| Crystal | Method | Remark | Common logarithm of the high-pressure limiting rate coefficient in cm³ molecule⁻¹ s⁻¹ at 100 °C | Common logarithm of the high-pressure limiting rate coefficient in cm³ molecule⁻¹ s⁻¹ at 200 °C | Common logarithm of the high-pressure limiting rate coefficient in cm³ molecule⁻¹ s⁻¹ at 300 °C | Common logarithm of the high-pressure limiting rate coefficient in cm³ molecule⁻¹ s⁻¹ at 400 °C |
|---|---|---|---|---|---|---|
| gas-phase ligand exchange Pt(CH3)3Cp + AlCl3 → Pt(CH3)3Cl + AlCpCl2 | transition-state theory with Eckart tunneling on PBE0-D3(BJ)//ωB97X-D3(BJ) | not checked against measurements; in ωB97M-V at 300 °C it's limited by the products' separation, so only an upper bound; overstated, as the saddle lies below the reactants | -20.1 | -17.6 | -15.9 | -15.0 |
| IrH(PF3)3 + HCl → IrH2Cl(PF3)3 (gas phase, oxidative addition) | transition-state theory with Eckart tunneling on r²SCAN-D4//ωB97X-D3(BJ) | the same calculation in ωB97M-V missed its lab check on rates; may be far slower at low pressure | -12.2 | -12.5 | -12.7 | -12.8 |
| abstraction Nb(CH3O)5(g) + CH3(g) → Nb(CH3O)4(HCHO)(g) + CH4(g) | transition-state theory with Eckart tunneling on PBE0-D3(BJ)//ωB97X-D3(BJ) | not checked against measurements | -16.7 | -16.2 | -15.7 | -15.4 |
| the gas-phase protolysis Ga(CH3)3 + PH3 → Ga(CH3)2(PH2) + CH4 | transition-state theory with Eckart tunneling on PBE0-D3(BJ)//ωB97X-D3(BJ) | the same calculation in ωB97M-V missed its lab check on rates | -25.7 | -23.2 | -21.4 | -20.1 |